Calculated properties

When YHf2Ir2 (I4/mmm) is calculated with DFT-r2SCAN, the interband ε_2 averaged over 800–2500 nm is 28.
We ran DFT-r2SCAN on Rh4PtIn5 (P4/mmm) and found that its 5p orbital population per In atom (occupied states) is 2.0 and its In 5p-band center vs. E_F (occupied states) is -4.33 eV.
We ran r2SCAN shifted to the HSE06 gap on Tm2O3 (Ia-3) and found that its direct absorption onset at α = 10 μm⁻¹ is 6.65 eV, its 589 nm absorption coefficient due to k-conserving transitions is 0.00 per μm and its theoretical maximum power conversion efficiency of a 0.5 μm thick solar cell from direct absorption is 0.0 %.
We ran DFT-r2SCAN on Na3U2NpN6 (C2/m) and found that its U 6d PDOS at E_F (states/eV/U atom) is 0.009, its U 5f PDOS at E_F (states/eV/U atom) is 2.02, its Np 6d PDOS at E_F (states/eV/Np atom) is 0.030, its Np 5f PDOS at E_F (states/eV/Np atom) is 0.38 and its N 2p PDOS at E_F (states/eV/N atom) is 0.028.
We ran r2SCAN+U on Mg14CrVO16 (P4/mmm) and found that its 3d orbital population per Cr atom (occupied states) is 4.5, its band center ε_3d − E_VBM of occupied Cr states is -2.79 eV, its 3d orbital population per V atom (occupied states) is 3.6, its band center ε_3d − E_VBM of occupied V states is -1.68 eV, its 2p orbital population per O atom (occupied states) is 5.5 and its band center ε_2p − E_VBM of occupied O states is -5.61 eV.
When UFe8Al4 (I4/mmm) is calculated with DFT-r2SCAN, the magnetic moment is 1.22 μ_B/atom.
We ran DFT-r2SCAN on Sr5CrN5 (C2/m) and found that its stiffness matrix element C44 is 15.0 GPa, its stiffness matrix element C55 is 26.3 GPa, its stiffness matrix element C66 is 37.8 GPa, its stiffness matrix element C15 is 1.1 GPa, its stiffness matrix element C25 is -2.5 GPa and its stiffness matrix element C35 is 7.3 GPa.
We ran DFT-r2SCAN on YCo3Si7 (R-3c) and found that its imaginary dielectric function ε_2 (interband only) at 3 eV is 20 and its imaginary dielectric function ε_2 (interband only) at 5 eV is 17.
When Ba2LaGaS5 (Cmc21) is calculated with DFT-HSE06, the theoretical VBM–CBM gap is 2.44 eV.
We ran DFT-r2SCAN on Mg17Zn11Si (Cm) and found that its N(E_F) is 0.34 per eV per atom.
When Ca7Al10 (R-3m) is calculated with DFT-r2SCAN, the N(E_F) is 0.31 per eV per atom.
When RbTl2VI6 (R3) is calculated with r2SCAN+U+rVV10, the cell volume per atom is 42.7 Å^3/atom.
When Y2Co3ZnGe4 (P-4m2) is calculated with DFT-r2SCAN, the Y 4d PDOS at E_F (states/eV/Y atom) is 0.47, the Co 3d PDOS at E_F (states/eV/Co atom) is 0.85, the Zn 3d PDOS at E_F (states/eV/Zn atom) is 0.010, the Ge 4s PDOS at E_F (states/eV/Ge atom) is 0.019 and the Ge 4p PDOS at E_F (states/eV/Ge atom) is 0.24.
We ran r2SCAN+U on Cs2UBr5F (Cm) and found that its V_zz(F) is 1.52 ×10²¹ V/m² and its EFG asymmetry parameter η at the F site is 0.01.
We ran DFT-r2SCAN on Mg3PtIn3Ge2 (P-62m) and found that its real part of the dielectric constant at a wavelength of 633 nm is 0.47 and its dielectric loss factor ε″ at 633 nm wavelength is 36.
When Ti2Pt2Au (P4/mbm) is calculated with DFT-r2SCAN, the theoretical VBM–CBM gap is 0.00 eV.
We ran r2SCAN+rVV10 on MgAsSe3 (R-3) and found that its stiffness matrix element C11 is 90.8 GPa, its stiffness matrix element C12 is 23.3 GPa, its stiffness matrix element C13 is 8.5 GPa, its stiffness matrix element C33 is 30.2 GPa, its stiffness matrix element C44 is 9.1 GPa and its stiffness matrix element C14 is -0.2 GPa.
When SrMnOS (Pnma) is calculated with DFT-r2SCAN, the first-neighbor distance r(Mn–O) is 1.96 Å, the first-neighbor distance r(Sr–O) is 2.44 Å and the first-neighbor distance r(Mn–S) is 2.47 Å.
We ran r2SCAN shifted to the HSE06 gap on K2Ir(IO3)6 (R-3) and found that its n_∞ is 2.09, its ε_∞ is 4.37, its refractive index n (λ = 589 nm) is 2.18, its long-wavelength birefringence is 0.011, its birefringence at a wavelength of 589 nm is 0.017 and its direct absorption onset at α = 1 μm⁻¹ is 2.39 eV.
When Y2Rh (Pnma) is calculated with DFT-r2SCAN, the lightness (L*) is 75, the CIELAB a* (+ red, − green) is -1, the CIELAB b* is -2 and the metric chroma C*_ab is 3.
When CaFePoO6 (P-31c) is calculated with r2SCAN+U, the 3d orbital population per Fe atom (occupied states) is 5.6, the band center ε_3d − E_VBM of occupied Fe states is -5.76 eV, the 6p orbital population per Po atom (occupied states) is 1.3, the band center ε_6p − E_VBM of occupied Po states is -4.96 eV, the 2p orbital population per O atom (occupied states) is 5.0 and the band center ε_2p − E_VBM of occupied O states is -2.59 eV.
When Cs3Ag2PbBr9 (P-3m1) is calculated with r2SCAN+rVV10, the V_zz(Ag) is -0.09 ×10²¹ V/m², the EFG asymmetry parameter η at the Ag site is 0.00, the V_zz(Pb) is 0.82 ×10²¹ V/m² and the EFG asymmetry parameter η at the Pb site is 0.00.
We ran DFT-HSE06 on Zn3PCl3 (Pm) and found that its theoretical VBM–CBM gap is 2.74 eV.
We ran DFT-r2SCAN on HfVPt6 (P4/mmm) and found that its absorption cross section per particle volume (C_abs/V) for a small sphere immersed in water, 400 to 700 nm is 7.9 μm²/μm³ and its absorption cross section per particle volume (C_abs/V) for a small sphere immersed in water, 700 to 1350 nm is 3.2 μm²/μm³.